[r2SCAN+rVV10] bare alpha-quartz SiO2 (0001) with bridging-oxygen (siloxane) termination, reaction BCl3 → BCl2* + Cl* (dissociative adsorption), simulation cell of area 1.44 nm² (remark: charges from the smooth valence density): total Bader charge of the atoms that came from the gas (at the transition state) = 0.09 e
[r2SCAN+rVV10] NH2/NH-terminated β-Si3N4(0001) (6.0 NH2/nm², 6.0 NH/nm²), etch step (*N)2(*NH)Si(SH) + H2O(g) → (*N)2Si(OH)(SH)···*NH2 (H2O adding across the Si-N back bond (to *NH)), in-plane cell area of 1.50 nm² (remark: charges from the smooth valence density): net Bader charge on the atoms originating from the gas at the transition state = -0.20 e, q_Bader summed over the atoms from the gas (adsorbed product state) = -0.34 e
[r2SCAN+rVV10] bare wurtzite ZnO(10-10), etch step PF3(g) → F (on 2 Zn) + PF2 (on 1 O and 1 Zn) (PF3 breaking its P-F bond), 1.34 nm² cell (remark: charges from the smooth valence density): q_Bader summed over the atoms from the gas (adsorbed product state) = -0.03 e